Calculated properties

[HSE06 hybrid DFT] W3Al2Si4 (C2): mean density of states in a window of roughly ±0.2 eV centred on EF = 0.255 states/eV per atom